Task: estimate the r2SCAN with HSE06 band edges result for ruthenium incorporated on the boron sublattice (Ru_B) in Al7BN8 (Cm) (ordered alloy) (remark: a charge may not be stable).
Answer: max. stable charge state q 3 e

Task: estimate the r2SCAN with HSE06 band edges result for interstitial hydrogen (H_i) in α-beryllium oxide.
Answer: max. stable charge state q 1 e and lowest stable charge state q -1 e